First-principles data

DFT-PBEsol run on (010) CoPW surface [Pnma, #62], d_slab = 5.6 Å (remark: doubtful: it includes the strain energy of another functional's geometry) finished: surface energy = 2.80 J/m²
DFT-r2SCAN run on Ga2AlP2As [I-4m2], (100) surface, 3.9 Å film (remark: doubtful: it includes the strain energy of another functional's geometry) finished: surface energy = 0.70 J/m²
DFT (LDA) run on (110) fcc copper surface, d_slab = 11.3 Å (remark: doubtful: it includes the strain energy of another functional's geometry) finished: surface energy = 2.09 J/m²; vs measured: Cu (Fm-3m): mean surface energy 1.6 J/m² (solid just below melting point, approximate)
PET-OMAD-S (machine-learned potential) run on (110) BrI2Rb3 surface [P4/mmm, #123], d_slab = 9.1 Å finished: surface energy = 0.13 J/m²
DFT-PBE run on trilithium bismuthide (Li3Bi) [P63/mmc, #194], (0001) facet, d_slab = 17.0 Å finished: surface energy = 0.32 J/m²
DFT-PBEsol run on AgCuAl [P3m1], (11-20) surface, 5.6 Å film finished: surface energy = 1.24 J/m²
MACE-MPA-0 (machine-learned potential) run on (010) CN2Ta2V surface [Amm2, #38], d_slab = 4.5 Å finished: surface energy = 2.97 J/m²
MEAM (force field) run on (001) CoPt surface [Pmma, #51], d_slab = 9.1 Å finished: surface energy = 2.06 J/m²
DFT (LDA) run on (100) Ir2MoSi2Zr surface [Pmn21, #31], d_slab = 7.6 Å (remark: doubtful: it includes the strain energy of another functional's geometry) finished: surface energy = 2.94 J/m²
AM05 run on orthorhombic MgSiN2 [Pna21], (010) surface, 12.9 Å film (remark: doubtful: it includes the strain energy of another functional's geometry) finished: surface energy = 2.12 J/m²
PW91 run on (11-20) ordered CdS0.5Se0.5 surface [R-3m, #166], d_slab = 8.0 Å finished: surface energy = 0.53 J/m²
PET-OMAD-S (machine-learned potential) run on indium monobismuthide (InBi) [P4/nmm, #129], (100) facet, d_slab = 14.9 Å finished: surface energy = 0.45 J/m²
DFT-PBEsol run on (010) Ag2CuSn surface [P21/m, #11], d_slab = 4.6 Å finished: surface energy = 0.87 J/m²
PET-MAD-S 1.6 (machine-learned potential) run on (100) MoW2 surface [Cmmm, #65], d_slab = 9.0 Å finished: surface energy = 3.36 J/m²
DFT-PBE run on InGaAlP3 [Cm], (010) surface, 4.0 Å film finished: surface energy = 0.57 J/m²
PBE+rVV10L run on Co2AlPb2 [P-3m1], (10-10) surface, 10.4 Å film (remark: doubtful: it includes the strain energy of another functional's geometry) finished: surface energy = 1.55 J/m²
SCAN run on (100) rutile hafnium dioxide surface, d_slab = 12.1 Å (remark: doubtful: it includes the strain energy of another functional's geometry) finished: surface energy = 1.50 J/m²
PET-OMAD-S (machine-learned potential) run on wurtzite GaN [P63mc], (10-10) surface, 5.5 Å film finished: surface energy = 1.58 J/m²
DFT-PBE run on (110) Al2NiRu surface [P4/mmm, #123], d_slab = 8.4 Å (remark: doubtful: it includes the strain energy of another functional's geometry) finished: surface energy = 1.90 J/m²
DFT-PBEsol run on CoB [Pnma], (001) surface, 7.8 Å film finished: surface energy = 3.60 J/m²
MACE-MPA-0 (machine-learned potential) run on (100) GaPd2Sb surface [Pmn21, #31], d_slab = 7.5 Å finished: surface energy = 0.87 J/m²
DFT-PBEsol run on (100) BaMg2Pb2 surface [P4/nmm, #129], d_slab = 7.4 Å finished: surface energy = 0.66 J/m²
DFT-r2SCAN run on TiMo [Cmmm], (010) surface, 7.0 Å film finished: surface energy = 2.36 J/m²
revPBE run on (111) SnTi3 surface [Pm-3m, #221], d_slab = 9.6 Å (remark: doubtful: it includes the strain energy of another functional's geometry) finished: surface energy = 1.36 J/m²